| formula | symmetry | theory | mean distance from W to its 10 nearest neighbours [Å] |
|---|---|---|---|
| CrW₃Si₈ | C222, no. 21 | r2SCAN | 2.601 |